Simulation summary

[CCSD(T)//ωB97X-D3(BJ)] OH⁻ + WF5 fragmentation channel in DEA to gaseous WF5(OH) (remark: not checked against measurements): thermodynamic threshold energy at 0 K = 2.34 eV
[CCSD(T)//ωB97X-D3(BJ)] electron-impact fragmentation of TiF4(PH3) gas into the anion TiF4⁻ and the cation PH3⁺ (remark: not checked against measurements; some of this molecule's thresholds have a large triples correction): thermodynamic threshold energy at 0 K = 8.39 eV
[r2SCAN-D4//ωB97X-D3(BJ)] the gas-phase ion-pair formation e⁻ + NbF4(OtBu) → NbF4⁻ + OtBu⁺ (rearranged) + e⁻ (remark: not checked against measurements): thermodynamic threshold energy at 0 K = 8.74 eV
[r2SCAN-D4//ωB97X-D3(BJ)] gas-phase dissociative ionization e⁻ + Hf(CF3)(NMe2)3 → Hf(NMe2)3⁺ + CF3 + 2 e⁻ (remark: not checked against measurements): thermodynamic threshold energy at 0 K = 8.78 eV
[ωB97M-V//ωB97X-D3(BJ)] gas-phase ion-pair formation e⁻ + TaCl3(OiPr)2 → TaCl3(OiPr)⁻ + OiPr⁺ (rearranged) + e⁻ (remark: not checked against measurements; spin-contaminated): thermodynamic threshold energy at 0 K = 8.26 eV
[ωB97M-V//ωB97X-D3(BJ)] the gas-phase dissociative ionization e⁻ + W(CO)5(py) → W(CO)4(py)⁺ + CO + 2 e⁻, py: pyridine (remark: not checked against measurements; far from the other functionals): thermodynamic threshold energy at 0 K = 8.45 eV
[CCSD(T)//ωB97X-D3(BJ)] HfF4⁺ + C2H4 + 2e⁻ channel in electron ionization of gas-phase HfF4(C2H4) (remark: not checked against measurements): thermodynamic threshold energy at 0 K = 14.66 eV
[ωB97M-V//ωB97X-D3(BJ)] gas-phase dissociative electron attachment e⁻ + MnCp(CO)(N2) → MnCp(N2)⁻ (as loosely held pieces) + CO (remark: not checked against measurements; a ground state's spin is unsure): thermodynamic threshold energy at 0 K = -0.04 eV
[ωB97M-V//ωB97X-D3(BJ)] gas-phase dissociative ionization e⁻ + P(NEt2)2(OH) → P(NEt2)2⁺ + OH + 2 e⁻ (remark: not checked against measurements): thermodynamic threshold energy at 0 K = 9.38 eV
[r2SCAN-D4//ωB97X-D3(BJ)] gas-phase ion-pair formation e⁻ + NbHEt4 → NbEt4⁺ (rearranged) + H⁻ + e⁻ (remark: not checked against measurements): thermodynamic threshold energy at 0 K = 7.24 eV
[r2SCAN-D4//ωB97X-D3(BJ)] gas-phase dissociative ionization e⁻ + Co(MeCp)(chd) → Co(chd)⁺ + MeCp + 2 e⁻, chd: 1,3-cyclohexadiene (remark: not checked against measurements): thermodynamic threshold energy at 0 K = 10.51 eV
[B2GP-PLYP-D3(BJ)//ωB97X-D3(BJ)] the gas-phase dissociative electron attachment e⁻ + Pt(OH)(dmap) → Pt(dmap) + OH⁻, dmap: 1-dimethylamino-2-propoxo (remark: not checked against measurements): thermodynamic threshold energy at 0 K = 2.34 eV
[PBE0-D3(BJ)//ωB97X-D3(BJ)] electron-attachment-induced NCO loss from gas-phase V(NCO)4 giving V(NCO)3⁻ (remark: not checked against measurements): thermodynamic threshold energy at 0 K = 0.37 eV
[CCSD(T)//ωB97X-D3(BJ)] gas-phase dissociative electron attachment e⁻ + SeMe(NEt2) → SeMe⁻ + NEt2 (remark: not checked against measurements): thermodynamic threshold energy at 0 K = 0.34 eV
[PBE0-D3(BJ)//ωB97X-D3(BJ)] gas-phase dissociative ionization e⁻ + SbMe2(OSiMe3) → SbMe(OSiMe3)⁺ + CH3 + 2 e⁻ (remark: not checked against measurements): thermodynamic threshold energy at 0 K = 9.53 eV
[CCSD(T)//ωB97X-D3(BJ)] gas-phase dissociative electron attachment e⁻ + AlMe2(dmp) → AlMe2 + dmp⁻, dmp: 3-dimethylaminopropyl (remark: not checked against measurements): thermodynamic threshold energy at 0 K = 4.40 eV